DFT results

Calculations on the P_{N}-N_{i} associate in α-GaN (charge -1, C1 symmetry, further mode above the host's phonon bands: the highest of 2, largest on an N with 4 Ga as neighbours) with DFT (r2SCAN) yield a harmonic wavenumber of 810 cm-1.

Calculations on the reaction O-BMe2* + O3 → O-BMe(OOOMe)* (oxidant's insertion; following O-H* + BMe3 → O-BMe2* + CH4; the grafted B is bonded to one O of the surface) on hydroxylated α-cristobalite SiO2(101) with 4.9 single silanols per nm² (1.63 nm² cell) with rev-vdW-DF2//r2SCAN+rVV10 (remark: not checked against measurements; a barrierless path may exist; a lower path may exist; one determinant describes ozone poorly; other bonds change too) yield an activation barrier (from the adsorbed state) of 0.14 eV, a transition-state energy (relative to the separated reactants) of -0.10 eV, a reverse barrier of 2.91 eV and an overall barrier (largest rise from any state to a later one) of 0.14 eV.

Calculations on a Ga atom (bonded to 5 O; 3.29 Å from the defect) at interstitial H (charge -1; as H on metal; nearest metals In at 1.9 Å, Ga at 1.9 Å, Zn at 2.0 Å, Ga at 3.1 Å and Ga at 3.3 Å) in amorphous In-Ga-Zn oxide (In:Ga:Zn = 1:3:2) with DFT (r2SCAN) (remark: not checked against measurements; a learned potential made the glass; usually not the lowest form at this charge; without the cell's charged background, about 0.2 eV higher per unit of positive charge; with the core hole its sign may differ) yield an initial-state Ga 1s binding-energy shift (relative to its element's mean in the defect-free film) of -0.21 eV and an initial-state Ga 1s binding-energy shift (relative to the same atom without the defect) of -0.22 eV.

With HSE06 on r2SCAN geometries, we obtain for interstitial hafnium atom at a 30° Shockley partial dislocation in cubic Si [No. 227] (Burgers vector 1/6⟨112⟩, line along ⟨110⟩, glide plane (111), core structure: glide set, with its core atoms paired along the line, one defect per 15.4 Å of line) (remark: the same calculation in r2SCAN missed its lab check) a binding energy to the dislocation (positive if they attract, Fermi level 0.16 eV above the valence band) of 0.73 eV and a binding energy to the dislocation (positive if they attract, Fermi level 1.11 eV above the valence band) of 0.83 eV.

Calculations on the Si_{Al}-Zn_{Al} associate in alpha-Al2O3 [No. 167] (charge -1, spin 1/2, about C1 symmetry, nucleus: Si with 3 O at 1.68 to 1.74 Å, part of the defect and with the most spin) with PBEsol on HSE06 geometries (remark: this charge is never the stable one) yield a net spin on the atom (in its Voronoi cell) of 0.451 electrons.

Calculations on an O atom (bonded to 1 Ga and 2 Zn; 2.52 Å from the defect) at interstitial H (charge -1; as a hydroxyl; nearest metals Ga at 2.3 Å, Zn at 2.3 Å, Zn at 2.6 Å, Zn at 2.7 Å and Zn at 2.8 Å) in non-crystalline In–Ga–Zn oxide with [In]:[Ga]:[Zn] = 1:3:6 with LAK on r2SCAN geometries (remark: such values missed their lab check; a learned potential made the glass; metals trap two of the electrons, and in HSE06 such forms are almost never as stable as charge +1) yield a quadrupole coupling C_Q of ¹⁷O of 4.22 MHz.

Calculations on a shorted capacitor of wurtzite Ga0.67Sc0.33N (0001) between W-ended WN(0001) electrodes (8 cation planes thick, ordered alloy with zigzag chains of the rarer cation, NiAs-type WN strained to fit the film, single domain) with PBEsol with a finer k-mesh on r2SCAN+rVV10 geometries (remark: the same calculation in r2SCAN+rVV10 missed its lab check; an interface reacted; includes any change in the interface's bonding) yield a change in the electron barrier on polarization switching (pointing away from the electrode minus toward it) of -0.01 eV.

With r2SCAN molecular dynamics, we obtain for the recoil ejection of Cl from the surface of initially bare cubic TaN(100), then modified (added Cl: 1.3 per nm²) (kick along the outward normal to the Cl atom, which has 1 Cl-Ta bond to the surface and is outermost, 0.77 nm² cell at 0 K, one trajectory after a recoil of 4.672 eV) (remark: the fragment may still share charge with the slab where its flight was stopped) a greatest force pulling the Cl back of 2.00 eV/Å, a rise of the Cl at the greatest force of 0.60 Å, an angle of its flight from the normal (as the Cl comes clear) of 0 degrees, a kinetic energy of its lateral motion (as the Cl comes clear) of 0.00 eV, a kinetic energy of the slab (as the Cl comes clear) of 0.09 eV and a largest displacement in the slab (as the Cl comes clear) of 0.11 Å.